Calculated properties

ωB97M-V//ωB97X-D3(BJ) gives gas-phase GaH⁺ production via e⁻ + GaH(NH2) → GaH⁺ + NH2 + 2e⁻ (remark: not checked against measurements) a minimum energy thermochemically required for the reaction at 0 K of 10.56 eV.
PBE0-D3(BJ)//ωB97X-D3(BJ) predicts that gaseous i-C3F7 (name: heptafluoroisopropyl radical) (remark: not checked against measurements) has a vertical IE of 10.92 eV, a VEA of 1.45 eV and a vertical electron detachment energy of the anion of 3.21 eV.